DFT results

- Ba3Sr5Mg [Imm2]: AM05 (remark: doubtful: it includes the strain energy of another functional's geometry) energy of mixing ΔE_mix (reference states: Ba8Mg and Sr8Mg, both in space group I4/mmm) -2.246 meV/atom